DFT results

α-cristobalite SiO2(101) with 4.9 single silanols per nm², V atom (in C9H22O4V; bonded to 4 O, and to O of the surface) of the adsorbed product of the step O-H* + VO(OiPr)3 → O-V(OH)(OiPr)3*, coverage 0.61 per nm²
functional: r2SCAN+rVV10
remark: the product may have lower forms
shortest bond length V-O: 1.74 Å
longest bond length V-O: 1.90 Å
bond length V-O (to the surface): 1.85 Å
height above the adsorbate-free surface's top heavy atom: 1.4 Å